[hybrid DFT (HSE06)] GeHfSe4 [I41/a], ε_[100] = -1.2%, uniaxial: density of states within about 0.4 eV of the Fermi level = 0.119 states/eV per atom, energy relative to the unstrained cell = 1.207 meV/atom, uniaxial stress, positive in tension = -1.444 GPa
[optB86b-vdW] S6SeSn4Te [Cm]: density of states within about 0.4 eV of the Fermi level = 0.102 states/eV per atom
[r2SCAN+rVV10] Pt3C [R-3c]: density of states within about 0.4 eV of the Fermi level = 0.443 states/eV per atom
[HSE12] Y2O [Fddd]: density of states within about 0.4 eV of the Fermi level = 0.370 states/eV per atom
[DFT (PBEsol)] silver aluminum diselenide [Pmn21]: density of states within about 0.4 eV of the Fermi level = 0.046 states/eV per atom, highest zone-centre vibration of the computed cell = 418.8 cm⁻¹
[DFT (PBEsol)] CoCu2Ni [C2/m]: density of states within about 0.4 eV of the Fermi level = 0.975 states/eV per atom, spin polarisation near the Fermi level = -49.21 %, highest zone-centre vibration of the computed cell = 297.1 cm⁻¹, largest spin moment on one atom = 1.601 μB, energy of mixing from CoNi3 and CoCu3 in the R-3m structure = 28.87 meV/atom
[MS-B86bl] Ir-Zn-Al-Ga compound Ir6Zn3AlGa2 [Immm]: density of states within about 0.4 eV of the Fermi level = 0.313 states/eV per atom, energy of mixing from Ir2ZnGa and Ir2ZnAl in the Fm-3m structure = -2.001 meV/atom
[HISS+SOC] Zr-Ag-Au-In compound Zr8AgAuIn2 [C2/m]: density of states within about 0.4 eV of the Fermi level = 0.610 states/eV per atom